First-principles data

## LiSc2NbC2 (R-3m)
DFT-r2SCAN results
calculated density: 3.70 g/cc
energy relative to the most stable decomposition products: 24 meV per atom
N(EF): 0.47 per eV per atom

## K2NiO3 (Cmcm)
DFT-r2SCAN results
calculated density: 2.91 g/cc
E_coh per atom: 3.71 eV atom⁻¹